First-principles data

gas-phase reaction HfCp(NMe2)3 → Hf(NMe2)3 + Cp by CCSD(T)//PBE0-D3(BJ) (remark: not checked against measurements) => enthalpy of bond dissociation at 298 K 426.4 kJ mol⁻¹